Simulation summary

Compound  Space group  Case  Theory  Remark  Result
amorphous oxide of In and Ga in the atomic ratio 2:1  -  O atom (bonded to 1 In and 2 Ga; 3.35 Å from the defect) at an O vacancy (charge 0; the missing O was bonded to 2 In and 1 Ga; nearest metals Ga at 1.7 Å, In at 1.9 Å, In at 2.4 Å, In at 3.0 Å and Ga at 3.1 Å)  r2SCAN meta-GGA  such values missed their lab check; a learned potential made the glass  quadrupole coupling C_Q of ¹⁷O 5.00 MHz; field-gradient asymmetry η 0.33
bare ($\bar{1}$11) surface of monoclinic HfO$_{2}$  -  surface O atom (bonded to 3 Hf, and to Hf of the adsorbate; 0.3 Å below the adsorbate-free surface's top heavy atom) beside intact adsorbed HfI4, at a coverage of 0.76/nm²  HSE06 ΔSCF on r2SCAN+rVV10 geometries  its lab check passed, but had no case like this  core-level O 1s binding energy (from the vacuum level of the adsorbate-free surface, calibrated to one measured line) 535.51 eV; core-level O 1s binding-energy shift (relative to the substrate's own line) 0.03 eV
HfO$_{2}$ + 6.25 at.% Gd (cation basis), orthorhombic Pbca, antipolar, with 1.56% of O sites empty to balance the dopant charge  -  coherent with the (111) plane of the polar phase at +2% biaxial strain, in its own most stable orientation, one SQS supercell (Hf$_{30}$Gd$_{2}$O$_{63}$)  GGA-PBEsol  not checked against measurements  shortest edge of the pseudocubic cell 5.092 Å; middle edge of the pseudocubic cell 5.109 Å; longest edge of the pseudocubic cell 5.264 Å
OH-terminated m-ZrO$_{2}$($\bar{1}$11) (4.5 bridging OH nm⁻²)  -  N atom (bonded to 2 C and Ti, and to Zr of the surface; N-C 1.47 Å, N-Ti 2.05 Å, N-surface Zr 2.38 Å) of intact adsorbed Ti(NMe2)4, at a coverage of 0.75/nm²  HSE06 ΔSCF on r2SCAN+rVV10 geometries  its lab check passed, but had no case like this; a bond of the surface opens  core-level N 1s binding energy (from the vacuum level of the adsorbate-free surface, calibrated to one measured line) 402.63 eV
amorphous Ga-Zn oxide (Ga:Zn = 1:2)  -  nearest metal to an H on metal at an O vacancy holding two H (charge 0)  HSE06 on r2SCAN geometries  such values missed their lab check; a learned potential made the glass; some sites include a lasting rearrangement of the glass  size of the quadrupole coupling C_Q of ⁶⁷Zn (mean over 7 sites where that is Zn) 26.2 MHz; size of the quadrupole coupling C_Q of ⁶⁷Zn (lowest of 7 sites where that is Zn) 13.9 MHz; size of the quadrupole coupling C_Q of ⁶⁷Zn (highest of 7 sites where that is Zn) 54.7 MHz; scatter (1σ) of the size of the quadrupole coupling C_Q of ⁶⁷Zn (over 7 sites where that is Zn) 13.6 MHz; size of the quadrupole coupling C_Q of ⁷¹Ga (mean over 7 sites where that is Ga) 17.4 MHz; size of the quadrupole coupling C_Q of ⁷¹Ga (lowest of 7 sites where that is Ga) 11.9 MHz
amorphous oxide of In and Zn in the atomic ratio 1:2  -  Zn atom (bonded to 5 O; 2.71 Å from the defect) at interstitial H (charge +1; as a hydroxyl; nearest metals Zn at 2.5 Å, Zn at 2.5 Å, Zn at 2.7 Å, Zn at 2.7 Å and In at 2.8 Å)  HSE06 on r2SCAN geometries  such values missed their lab check; a learned potential made the glass  quadrupole coupling C_Q of ⁶⁷Zn 24.6 MHz
hafnium zirconate  Pc, No. 7  Sc-for-Hf substitution paired with an Y-for-Hf substitution ($\mathrm{Sc_{Hf}}$–$\mathrm{Y_{Hf}}$), polar orthorhombic phase, Hf and Zr in alternate (001) planes, charge -1, spin 1/2, about C1 symmetry, nucleus: O with 1 Sc at 2.05 Å, 1 Zr at 2.14 Å, 1 O at 2.33 Å and 1 Y at 2.43 Å, with the most spin  HSE06 hybrid DFT  this charge is never the stable one  net p spin on the atom (in its PAW sphere) 0.464 electrons
sapphire (aluminum(III) oxide)  -  Mg-for-Al substitution paired with a Zr-for-Al substitution ($\mathrm{Mg_{Al}}$–$\mathrm{Zr_{Al}}$), charge +1, spin 1/2, about C1 symmetry, nucleus: Mg with 6 O at 1.89 to 2.37 Å, part of the defect, 2.37 Å from the atom with the most spin  HSE06 hybrid DFT  the isotropic part lacks core polarization  principal ²⁵Mg hyperfine value (smallest in size) 1.19 MHz; principal ²⁵Mg hyperfine value (middle in size) 2.36 MHz; principal ²⁵Mg hyperfine value (largest in size) 2.37 MHz
ordered inverse spinel dizinc stannate  P4$_{1}$22, No. 91  Au in an interstitial position ($\mathrm{Au_{i}}$)  r2SCAN with HSE06 band edges  a lower state may be missing; the guest may have taken a host atom's site; a further charge may be stable; a charge may not be stable; the carriers may be the host's own  highest stable charge 5 e
bare RuAl(110)  -  ordered monolayer of the carboxylic acid C12H22O2 (R-COOH → RCOO* + ½ H2, R = undec-10-enyl), 3.99 molecules per nm², 1 per cell  rev-vdW-DF2  this kind of calculation missed its lab check; r2SCAN+rVV10's magnetism here may be an artefact; such tilts were far too large  tilt of the tails from the surface normal 45 degrees
Nb on W's site beside Cl on S's site in free-standing monolayer 2H-WS2  -  -  r2SCAN+rVV10  a lower bound, as the guest's own compounds aren't counted; not checked against measurements  formation energy when neutral (W-rich, with Nb from bcc Nb and Cl from Cl2 gas) -2.46 eV; formation energy when neutral (S-rich, with Nb from bcc Nb and Cl from Cl2 gas) -3.73 eV
thermal ALD of Ni2Al3 on Al-terminated Ni2Al3(10-11) from Ni(iPr-dad)2, then Al(CH3)2Cl, then H2  -  doses: 10 Pa for 2 s then 100 Pa for 10 s then 100 Pa for 10 s, with 5 s purges, iPr-dad: 1,4-diisopropyl-1,4-diazabutadiene  a mean-field microkinetic model on RPBE//rev-vdW-DF2 (worse than guessing on published processes)  this model missed its lab check; the precursor already loosens a ligand as it lands; the model has no sink for the precursor's carbon, so any that stays limits growth; saturation is unsure, as dense layers rebuild the surface; no growth of Ni2Al3; that may be false, as this functional puts deposition too far uphill  net Al growth per cycle (100 °C) -0.0069 atoms/nm²; net Ni growth per cycle (100 °C) 0.00 atoms/nm²
4H-carborundum  -  B-for-C substitution paired with a Sc-for-Si substitution ($\mathrm{B_{C}}$–$\mathrm{Sc_{Si}}$), 4H polytype, charge -1, spin 1/2, on the hexagonal site of C and the quasi-cubic site of Si, about Cs symmetry, nucleus: Si with 4 C at 1.86 to 1.89 Å, 4.52 Å from the atom with the most spin, mean of 2 alike  PBEsol on HSE06 geometries  -  net spin on the atom (in its Voronoi cell) 0.012 electrons
reaction AlH3(N(CH3)3)* → AlH3* + N(CH3)3* on Al-terminated θ-CuAl2(001) precovered with 0.5 iPr-amd per nm²  -  1.83 nm² cell, iPr-amd: N,N'-diisopropylacetamidinate  harmonic transition-state theory on RPBE//rev-vdW-DF2  only an estimate, as no saddle converged; may be too fast, as any rise to the separated fragments isn't counted  log10 of the forward rate constant in s⁻¹ (200 °C) 5.9; log10 of the forward rate constant in s⁻¹ (300 °C) 7.2; log10 of the forward rate constant in s⁻¹ (400 °C) 8.1; log10 of the reaction probability per collision from the gas (300 °C, if the layer doesn't block it) -3.5
hafnium(IV) silicate  I4$_{1}$/amd, No. 141  P-for-Si substitution paired with a vacant Si site ($\mathrm{P_{Si}}$–$\mathrm{Va_{Si}}$), charge 0, C1 symmetry, local vibrational mode: the 2nd highest of 2  RPBE at r2SCAN's lattice  its lab check passed, but had no case like this; may lie within the host's longitudinal optical band  harmonic wavenumber 1124 cm-1
diffusion of the pair of substitutional S and a vacancy on Si sites in bulk C11b MoSi2  -  -  RPBE  not checked against measurements  migration barrier 1.05 eV
SiH$_{3}$CH$_{3}$* → SiH$_{2}$CH$_{3}$* + H* on the Ni-terminated δ-Ni$_{2}$Si(100) surface (b < a < c setting) with 5.7 Cl/nm² preadsorbed  -  supercell area of 1.05 nm²  optB88-vdW//rev-vdW-DF2  the same calculation in rev-vdW-DF2 missed its lab check on clean surfaces' barriers; the saddle is mainly another motion than the bond's breaking  activation barrier from the adsorbed reactant 0.44 eV; energy of the transition state relative to the gas-phase reactant -0.97 eV; energy of the transition state less that on the clean surface, both relative to the gas 0.48 eV
fcc Cu Σ5(310)[001] symmetric tilt grain boundary with substitutional Sc  -  Sc at one atom per 0.20 nm² of GB, loading along the GB normal at 0 K, no Poisson relaxation, 40-site bicrystal cell, narrowest dimension 3.6 Å, GB separation 12 Å, strain from clean bicrystal length L$_{0}$, σ > 0 in tension  GGA-PBEsol  -  normal stress (at 18% strain) 18.4 GPa; normal stress (at 21% strain) 19.2 GPa; normal stress (at 22.5% strain) 19.4 GPa; normal stress (at 23.25% strain) 19.3 GPa
rutile SnO2  P42/mnm  Al on Sn's site next to F on O's site, charge +1, spin 1/2, about Cs symmetry, nucleus: O with 1 Al at 1.93 Å and 2 Sn at 2.09 to 2.11 Å, 2.66 Å from the atom with the most spin, mean of 2 alike  HSE06 hybrid DFT  -  isotropic ¹⁷O hyperfine coupling a -8.16 MHz; axial ¹⁷O hyperfine coupling b (A∥ = a + 2b) -8.63 MHz; quadrupole coupling eQVzz/h of ¹⁷O 5.88 MHz; field-gradient asymmetry η 0.10; net spin on the atom (in its Voronoi cell) 0.048 electrons; net s spin on the atom (in its PAW sphere) 0.001 electrons
a-SiBCN (8 at.% H, Si$_{28}$B$_{24}$N$_{54}$C$_{8}$H$_{10}$ supercell)  -  reaction B-C + CH3OH → B-OCH3 + H-C of one molecule with one B-C bond, at one 1.6 Å bond picked as typical, with the attacked B bonded to 2 N and 1 C, and the leaving C to 2 B and 2 Si at angles of 92°, 118° and 121° to the bond, at the transition state  r2SCAN+rVV10  the glass is a bond-switching model  Bader charge of the attacked B 2.23 e; Bader charge of the leaving C -2.43 e; Bader charge of the molecule's O -1.33 e; Bader charge of the transferred H 0.45 e
Rh(CH$_{2}$CHCH$_{2}$)(CO)$_{2}$* ⟶ Rh(CO)$_{2}$* + CH$_{2}$CHCH$_{2}$* on Al/Rh-terminated RhAl(110) with a C$_{2}$H$_{5}$ areal density of 4.0 per nm²  -  supercell area of 1.01 nm²  harmonic transition-state theory on r2SCAN+rVV10//rev-vdW-DF2  the same calculation in rev-vdW-DF2 missed its lab check on clean surfaces' barriers; the layer rearranges into a higher form than its reference, and a lower one may exist; DFT didn't follow the whole path; may be too fast, as any rise to the separated fragments isn't counted  log10 of the forward rate constant in s⁻¹ (200 °C) -0.8; log10 of the forward rate constant in s⁻¹ (300 °C) 1.7; log10 of the forward rate constant in s⁻¹ (400 °C) 3.5
amorphous oxide of In and Zn in the atomic ratio 1:1  -  O atom (bonded to 2 In and 2 Zn; 2.72 Å from the defect) at an O vacancy (charge +2; the missing O was bonded to 4 In; nearest metals In at 2.3 Å, In at 2.5 Å, In at 2.7 Å, In at 2.8 Å and Zn at 3.1 Å)  r2SCAN meta-GGA  not checked against measurements; a learned potential made the glass; includes a lasting rearrangement of the glass; without the cell's charged background, about 0.2 eV higher per unit of positive charge; with the core hole its sign may differ  initial-state O 1s binding-energy shift (relative to its element's mean in the defect-free film) 0.50 eV; initial-state O 1s binding-energy shift (relative to the same atom without the defect) 0.24 eV
GeO2 on Ge(001)  -  O vacancy (charge 0; 3.5 Å into the amorphous GeO2 from the interface; nearest its centre are Ge at 1.4 Å, Ge at 1.4 Å and O at 2.6 Å) in a stack  PBEsol on HSE06 geometries  atoms' shifts narrowly missed their lab check; one small model of the interface  initial-state O 1s binding-energy shift caused by the defect (one atom 3.0 Å from the defect's centre) 0.10 eV; initial-state Ge 2p binding-energy shift caused by the defect (one atom 3.3 Å from the defect's centre) 0.03 eV; initial-state O 1s binding-energy shift caused by the defect (one atom 3.4 Å from the defect's centre) 0.00 eV; initial-state O 1s binding-energy shift caused by the defect (one atom 3.6 Å from the defect's centre) -0.08 eV; initial-state O 1s binding-energy shift caused by the defect (one atom 3.7 Å from the defect's centre) -0.07 eV; initial-state Ge 2p binding-energy shift caused by the defect (one atom 3.7 Å from the defect's centre) 0.01 eV
amorphous In-Zn oxide (In:Zn = 5:1)  -  O atom (bonded to 4 In; 3.31 Å from the defect) at interstitial H (charge -1; as H on metal; nearest metals Zn at 1.8 Å, In at 2.0 Å, In at 3.3 Å, In at 3.3 Å and In at 3.4 Å)  r2SCAN meta-GGA  not checked against measurements; a learned potential made the glass; usually not the lowest form at this charge; without the cell's charged background, about 0.2 eV higher per unit of positive charge; with the core hole its sign may differ  initial-state O 1s binding-energy shift (relative to its element's mean in the defect-free film) -0.23 eV; initial-state O 1s binding-energy shift (relative to the same atom without the defect) -0.22 eV